Simulation summary

PET-MAD, harmonic, on a structure that the potential relaxed and DFT didn't gives CoFO<sub>2</sub>Sr (space group P2<sub>1</sub>, #4) a MLIP-predicted lowest ω<sub>opt</sub>(Γ) (< 0 if imaginary) of 43 cm-1, a highest Γ-point phonon frequency without LO-TO splitting (machine-learning potential) of 652 cm-1, a lowest cell-doubling zone-boundary phonon frequency (MLIP, imaginary modes shown as negative) of -23 cm-1, a largest imaginary phonon frequency from a machine-learning potential (given as negative, 0 if none) of -23 cm-1 and a maximum phonon frequency (machine-learning potential) of 671 cm-1.
PET-MAD, harmonic, on a structure that the potential relaxed and DFT didn't predicts that AlInO<sub>4</sub>Sn (space group C2/m, #12) has a MLIP-predicted lowest ω<sub>opt</sub>(Γ) (< 0 if imaginary) of 68 cm-1, a highest Γ-point phonon frequency without LO-TO splitting (machine-learning potential) of 789 cm-1, a lowest cell-doubling zone-boundary phonon frequency (MLIP, imaginary modes shown as negative) of 39 cm-1, a largest imaginary phonon frequency from a machine-learning potential (given as negative, 0 if none) of 0 cm-1, a maximum phonon frequency (machine-learning potential) of 854 cm-1 and an average phonon frequency from a machine-learning interatomic potential of 362 cm-1.
PET-OMat, harmonic, on a structure that the potential relaxed and DFT didn't predicts that CoGe<sub>2</sub>Mn (space group P2<sub>1</sub>/m, #11) has a MLIP-predicted lowest ω<sub>opt</sub>(Γ) (< 0 if imaginary) of 90 cm-1, a highest Γ-point phonon frequency without LO-TO splitting (machine-learning potential) of 274 cm-1, a lowest cell-doubling zone-boundary phonon frequency (MLIP, imaginary modes shown as negative) of -27 cm-1, a largest imaginary phonon frequency from a machine-learning potential (given as negative, 0 if none) of -27 cm-1 and a maximum phonon frequency (machine-learning potential) of 281 cm-1.
PET-MAD, harmonic, on a structure that the potential relaxed and DFT didn't gives OSe<sub>4</sub>SnSr<sub>3</sub> (space group Pmc2<sub>1</sub>, #26) a MLIP-predicted lowest ω<sub>opt</sub>(Γ) (< 0 if imaginary) of 36 cm-1, a highest Γ-point phonon frequency without LO-TO splitting (machine-learning potential) of 646 cm-1, a lowest cell-doubling zone-boundary phonon frequency (MLIP, imaginary modes shown as negative) of 26 cm-1, a largest imaginary phonon frequency from a machine-learning potential (given as negative, 0 if none) of 0 cm-1, a maximum phonon frequency (machine-learning potential) of 647 cm-1 and an average phonon frequency from a machine-learning interatomic potential of 153 cm-1.
PET-OMat, harmonic, on a structure that the potential relaxed and DFT didn't predicts that Lu<sub>2</sub>O<sub>5</sub>Ru (space group C2/m, #12) has a MLIP-predicted lowest ω<sub>opt</sub>(Γ) (< 0 if imaginary) of 100 cm-1, a highest Γ-point phonon frequency without LO-TO splitting (machine-learning potential) of 697 cm-1, a lowest cell-doubling zone-boundary phonon frequency (MLIP, imaginary modes shown as negative) of 50 cm-1, a largest imaginary phonon frequency from a machine-learning potential (given as negative, 0 if none) of 0 cm-1, a maximum phonon frequency (machine-learning potential) of 705 cm-1 and an average phonon frequency from a machine-learning interatomic potential of 332 cm-1.
PET-MAD, harmonic, on a structure that the potential relaxed and DFT didn't gives CCuTa<sub>4</sub> (space group Cm, #8) a MLIP-predicted lowest ω<sub>opt</sub>(Γ) (< 0 if imaginary) of 9 cm-1, a highest Γ-point phonon frequency without LO-TO splitting (machine-learning potential) of 727 cm-1, a lowest cell-doubling zone-boundary phonon frequency (MLIP, imaginary modes shown as negative) of 5 cm-1, a largest imaginary phonon frequency from a machine-learning potential (given as negative, 0 if none) of 0 cm-1, a maximum phonon frequency (machine-learning potential) of 744 cm-1 and an average phonon frequency from a machine-learning interatomic potential of 218 cm-1.
PET-MAD, harmonic, on a structure that the potential relaxed and DFT didn't predicts that Ga<sub>5</sub>O<sub>4</sub>Ru (space group C2/m, #12) has a MLIP-predicted lowest ω<sub>opt</sub>(Γ) (< 0 if imaginary) of 17 cm-1, a highest Γ-point phonon frequency without LO-TO splitting (machine-learning potential) of 802 cm-1, a lowest cell-doubling zone-boundary phonon frequency (MLIP, imaginary modes shown as negative) of 8 cm-1, a largest imaginary phonon frequency from a machine-learning potential (given as negative, 0 if none) of 0 cm-1, a maximum phonon frequency (machine-learning potential) of 802 cm-1 and an average phonon frequency from a machine-learning interatomic potential of 310 cm-1.
a learned potential, harmonic, on a structure that the potential relaxed and DFT didn't gives Al<sub>4</sub>Bi<sub>4</sub>Sc (space group P2<sub>1</sub>/m, #11) a MLIP-predicted lowest ω<sub>opt</sub>(Γ) (< 0 if imaginary) of 3 cm-1, a highest Γ-point phonon frequency without LO-TO splitting (machine-learning potential) of 334 cm-1, a lowest cell-doubling zone-boundary phonon frequency (MLIP, imaginary modes shown as negative) of 2 cm-1, a largest imaginary phonon frequency from a machine-learning potential (given as negative, 0 if none) of 0 cm-1, a maximum phonon frequency (machine-learning potential) of 341 cm-1 and an average phonon frequency from a machine-learning interatomic potential of 158 cm-1.